First-principles data

Compound	Symmetry	Case	Functional	Remark	Result
rutile (O2Ti)	-	Cu(Ti), charge -1, spin 1, about D2h symmetry, nucleus: Ti with 6 O at 1.92 to 2.04 Å, 3.52 Å from the atom with the most spin, mean of 4 alike	HSE06	hardly checked against measurements for such a metal	isotropic hyperfine parameter a for ⁴⁷Ti -0.71 MHz; ⁴⁷Ti anisotropic hyperfine coupling b (A∥ = a + 2b) -0.21 MHz
4H-CSi	P63mc	Ti(Si), 4H polytype, charge -1, spin 1/2, on the quasi-cubic site of Si, about C1 symmetry, nucleus: Ti with 4 C at 2.02 to 2.12 Å, part of the defect and with the most spin	DD-PBE0 on HSE06 geometries	transition-metal guests' couplings missed their lab check; not fully relaxed; sensitive to the k-mesh; much of the isotropic part may be the PAW potential's error; the orbital term is left out, and may be large	isotropic hyperfine parameter a for ⁴⁷Ti 24.9 MHz
tetragonal O3SrTi	-	Cu(Ti), charge -1, spin 1, about C1 symmetry, nucleus: Ti with 6 O at 1.87 to 2.04 Å, 3.85 Å from the atom with the most spin, mean of 3 alike	HSE06	hardly checked against measurements for such a metal; some of the distortion may be the host's own	isotropic hyperfine parameter a for ⁴⁷Ti -4.94 MHz; ⁴⁷Ti anisotropic hyperfine coupling b (A∥ = a + 2b) -0.73 MHz
wurtzite GaN	P63mc	interstitial Ti, charge +3, spin 1/2, about Cs symmetry, nucleus: Ti with 6 N at 1.83 to 2.68 Å and 5 Ga at 2.46 to 2.58 Å, part of the defect and with the most spin	r²SCAN on HSE06 geometries	transition-metal guests' couplings missed their lab check; much of the isotropic part may be the PAW potential's error; the orbital term is left out, and may be large; in a test radical the isotropic part was over 25% off the all-electron value	isotropic hyperfine parameter a for ⁴⁷Ti 24.8 MHz
beta-N4Si3	-	V(N)-Ti(Si) pair, charge 0, spin 1/2, on the N site with 3 Si at a mean 1.73 Å, about Cs symmetry, nucleus: Ti with 4 N at 1.91 to 2.75 Å, part of the defect and with the most spin	PBEsol on HSE06 geometries	transition-metal guests' couplings missed their lab check; much of the isotropic part may be the PAW potential's error; the orbital term is left out, and may be large	isotropic hyperfine parameter a for ⁴⁷Ti 14.0 MHz